According to LAK, the (110) surface of c-boron arsenide (film 11.8 angstroms in thickness) (remark: doubtful: it includes the strain energy of another functional's geometry) has a surface energy of 1.60 J/m².
At the PET-OMat-S (machine-learned potential) level, the (100) surface of PdNiAlBi (space group Pmn21) (6.3 Å film) shows a surface energy of 0.90 J/m².
According to PET-OMat-S (machine-learned potential), the (10-11) surface of PtCu4 (space group R-3m, #166) (film 4.5 angstroms in thickness) has a surface energy of 1.67 J/m².
At the MACE-MPA-0 (machine-learned potential) level, the (110) surface of Ta2O5 (tantala) (space group Cmmm, #65) (film 7.4 angstroms in thickness) shows a surface energy of 0.55 J/m².
According to PBEsol, the (001) surface of Pt2Mo-type VNi2 (space group Immm) (15.0 Å film) has a surface energy of 3.07 J/m².
At the PBE level, the (100) surface of BaSrHfZrO6 (space group I-4, #82) (film 11.7 angstroms in thickness) shows a surface energy of 1.08 J/m².
According to r²SCAN, the (11-20) surface of HgZnS2 (space group R3m, #160) (film 7.9 angstroms in thickness) has a surface energy of 0.29 J/m².
At the PBE level, the (111) surface of L12 PtNi3 (space group Pm-3m) (8.4 Å film) shows a surface energy of 1.75 J/m².
According to SevenNet-l3i5 (machine-learned potential), the (110) surface of TiMoCoAu (space group P4mm, #99) (film 6.7 angstroms in thickness) has a surface energy of 1.59 J/m².
At the PBEsol level, the (100) surface of Mg4ZnO5 (space group C2/m, #12) (film 17.2 angstroms in thickness) shows a surface energy of 3.08 J/m².
At the PET-OMat-S (machine-learned potential) level, the (11-20) surface of CuPt-ordered InGaAs2 (space group R3m, #160) (film 10.4 angstroms in thickness) shows a surface energy of 0.45 J/m².
According to PBE, the (100) surface of GaAlAs2 (space group Pmn21, #31) (film 10.1 angstroms in thickness) has a surface energy of 0.64 J/m².
Experiment gives ZrO2 (monoclinic, P21/c) a mean surface energy of 1.9 J/m² (surface enthalpy, derived from calorimetric data). At the rigid-ion Morse (force field) level, the (010) surface of baddeleyite (zirconium dioxide) (film 7.8 angstroms in thickness) shows a surface energy of 3.83 J/m².
In experiments on Cu (Fm-3m), the mean surface energy is 1.67 J/m² (solid-vapour, used for boundary data at 1065 C). At the PET-OMat-S (machine-learned potential) level, the (0001) surface of 4H-copper (film 4.2 angstroms in thickness) shows a surface energy of 1.42 J/m².
At the RPBE level, the (100) surface of TiNiGeSi (space group Pmn21) (3.9 Å film) (remark: doubtful: it includes the strain energy of another functional's geometry) shows a surface energy of 1.01 J/m².
According to SevenNet-0 (machine-learned potential), the (100) surface of RuCuAl4 (space group P4/nmm, #129) (film 4.1 angstroms in thickness) has a surface energy of 1.18 J/m².